First-principles data

compound; space group; functional; calculated smallest valence-to-conduction band gap at the same k-point [eV]
HfZr2SiO8; P-42m; RS-DDH; 6.022
Pb3SnS2Se2; R-3m; HISS+SOC; 0.196